Computed values

CrCo5Al6 in Cmmm by DFT-r2SCAN → C44 147 GPa, C55 149 GPa, C66 78.9 GPa
Zr3Mn in Cmcm by DFT-r2SCAN → C11 146 GPa, C12 54.7 GPa, C13 69.1 GPa, C22 139 GPa, C23 72.6 GPa, C33 115 GPa
Ba5WN5 in C2/m by r2SCAN+rVV10 → C11 68.6 GPa, C12 27.5 GPa, C13 13.6 GPa, C22 82.7 GPa, C23 25.3 GPa, C33 45.9 GPa
GdNiAl in P-62m by DFT-r2SCAN → C11 133 GPa, C12 60.2 GPa, C13 82.7 GPa, C33 134 GPa, C44 55.0 GPa
Na4TiO4 in P-1 by DFT-r2SCAN → C11 105 GPa, C12 33.6 GPa, C13 40.5 GPa, C22 107 GPa, C23 35.3 GPa, C33 96.9 GPa
monoclinic CsAlF4·2H2O in C2/c by DFT-r2SCAN → C46 5.5 GPa
monoclinic caesium carbonate (Cs2CO3) in P2_1/c by DFT-r2SCAN → C44 11.2 GPa, C55 11.2 GPa, C66 10.8 GPa, C15 -4.7 GPa, C25 -1.8 GPa, C35 -2.1 GPa
hexagonal LaY2In6 in P6/mmm by DFT-r2SCAN → C11 96.9 GPa, C12 50.5 GPa, C13 47.2 GPa, C33 74.8 GPa, C44 51.0 GPa
orthorhombic bismuth chromite by r2SCAN+U → C44 80.7 GPa, C55 98.6 GPa, C66 101 GPa
hexagonal Nd3AgSiS7 in P6_3 by DFT-r2SCAN → C11 118 GPa, C12 40.6 GPa, C13 50.6 GPa, C33 125 GPa, C44 35.6 GPa
triclinic K4U5O15(TeO3)2 in P-1 by DFT-r2SCAN → C24 14.9 GPa, C25 9.8 GPa, C26 -13.7 GPa, C34 12.1 GPa, C35 25.2 GPa, C36 4.6 GPa
triclinic C18H24O2 in P-1 by r2SCAN+rVV10 → C11 38.1 GPa, C12 12.0 GPa, C13 14.6 GPa, C22 17.9 GPa, C23 6.9 GPa, C33 17.7 GPa